| Formula | Symmetry | Theory | Remark | E_f [eV/atom] |
|---|---|---|---|---|
| Sn2AsTe | R-3m | OFR2 | doubtful: it includes the strain energy of another functional's geometry | -0.1 |